DFT results

[r2SCAN] ZnAl2SnAs4 in I-4: density = 4.65 g/cm³, energy above competing phases = 5 meV/atom, cohesive energy = 3.36 eV/atom